According to HSE06, In substituting for Hg (site 1 of 3) in Hg5O4Br2 (Ibam) (1 in 20) has a theoretical maximum gap around the Fermi energy of 0.841 eV and a theoretical energy of the lowest unoccupied state relative to the highest occupied state of 0.000 eV. At the HISS level, a neutral oxygen vacancy (Vac_O) (3-fold site) in VNbO4 (C2/c, monoclinic) (24-atom cell) shows a theoretical maximum gap around the Fermi energy of 2.156 eV, a theoretical energy of the lowest unoccupied state relative to the highest occupied state of 2.156 eV, a M_tot per cell of 8 μB and a maximum atom-resolved spin moment of 2.129 μB.